Simulation summary

ωB97X-D3(BJ) predicts that the protolytic elimination of HF from Ru(NH2)2F3 + NH3 to form Ru(NH2)3F2 in the gas phase has a Δ‡S at 298 K and 1 bar (doublet PES, referenced to separated reactants) of -151.4 J/(mol K) and a ΔE_ZPE (doublet TS minus separated reactants) of -2.5 kJ mol⁻¹. ωB97X-D3(BJ) gives the gas-phase reaction MoCp2 + Si(OH)(NH2)3 → MoH(OSi(NH2)3)Cp2 (second reactant: a molecular model of a silanol on nitride; surface modeled: silicon nitride) an entropy of activation at 298 K with respect to the free reactants (singlet channel, 1 bar standard state) of -204.9 J/(mol K) and a zero-point vibrational energy contribution to the enthalpy of activation from separated reactants along the singlet path of -0.7 kJ mol⁻¹. ωB97X-D3(BJ) predicts that the gas-phase protolysis Ir(cod)Cp + HI → Ir(cod)I + CpH (cod: 1,5-cyclooctadiene) has an entropy of activation at 298 K with respect to the free reactants (singlet channel, 1 bar standard state) of -154.5 J/(mol K) and a zero-point vibrational energy contribution to the enthalpy of activation from separated reactants along the singlet path of 10.5 kJ mol⁻¹. ωB97X-D3(BJ) gives the gas-phase silylation reaction NiCl2 + SiH2Cl2 → Ni(SiHCl2)Cl + HCl an activation entropy ΔS‡ at 298 K and 1 bar (triplet pathway, relative to isolated reactants) of -140.7 J/(mol K) and a ZPE term in the triplet-channel enthalpy barrier referenced to infinitely separated reactants of -5.9 kJ mol⁻¹. ωB97X-D3(BJ) predicts that gas-phase abstraction from Ta(CH3)3Cl2 by OH to form Ta(CH2)(CH3)2Cl2 and H2O has a Δ‡S at 298 K and 1 bar (doublet PES, referenced to separated reactants) of -149.3 J/(mol K) and a ΔE_ZPE (doublet TS minus separated reactants) of 1.2 kJ mol⁻¹. ωB97X-D3(BJ) gives the gas-phase abstraction Sc(Me-amd)3 + CH3 → Sc(CH3NC(CH2)NCH3)(Me-amd)2 + CH4 (Me-amd: N,N'-dimethylacetamidinate) a Δ‡S at 298 K and 1 bar (doublet PES, referenced to separated reactants) of -146.4 J/(mol K) and a ΔE_ZPE (doublet TS minus separated reactants) of -0.8 kJ mol⁻¹. PBE0-D3(BJ) gives the gas-phase reaction AlH2(Me-amd) → AlH(CH3NC(CH2)NCH3) + H2 (Me-amd: N,N'-dimethylacetamidinate) (remark: the same calculation in ωB97M-V missed its lab check on main-group barriers) a transition-state entropy relative to reactants at 298 K and 1 bar, one step of -36 J/(mol K). ωB97X-D3(BJ) gives the gas-phase ligand exchange MoHCp(CO)3 + Zn(C2H5)2 → Mo(C2H5)Cp(CO)3 + ZnH(C2H5) an entropy of activation at 298 K with respect to the free reactants (singlet channel, 1 bar standard state) of -196.2 J/(mol K) and a zero-point vibrational energy contribution to the enthalpy of activation from separated reactants along the singlet path of -1.5 kJ mol⁻¹.